Computed values

diamond cubic Si (space group Fd-3m), S on Si's site next to a vacancy of Si, charge +1, spin 1/2, about Cs symmetry, nucleus: Si with 4 Si at 2.35 to 2.36 Å, 5.89 Å from the atom with the most spin
functional: r2SCAN on HSE06 geometries
remark: the isotropic part lacks core polarization
isotropic ²⁹Si hyperfine coupling a: -12.7 MHz
axial ²⁹Si hyperfine coupling b (A∥ = a + 2b): -1.80 MHz